Rb2AuBr (R-3m)
functional: HSE06
E$_{form}$: -1.1 eV per atom

Cd3Pb2STe4 (R3m), on the lattice of Cd3Hg2STe4
functional: PBEsol
lowest zone-centre optic mode frequency (negative when imaginary): -30.37 cm-1

IrCo$_{2}$V$_{3}$ (C2/m, #12)
functional: PBEsol
lowest zone-centre optic mode frequency (negative when imaginary): 111.6 cm-1

W$_{4}$NbTa$_{3}$ (Cmmm, #65)
functional: r²SCAN+D3(BJ)-ATM
E$_{form}$: -0.1 eV per atom